DFT results

Task: estimate the DFT-PBE result for PtNi$_3$Si$_4$ (platinum nickel silicide) (Pm) ((001) in-plane biaxial strain of +1%).
Answer: density of states within about 0.2 eV of the Fermi level 0.278 states/eV per atom, energy relative to the unstrained cell 2.194 meV/atom and mean in-plane stress, positive in tension 2.727 GPa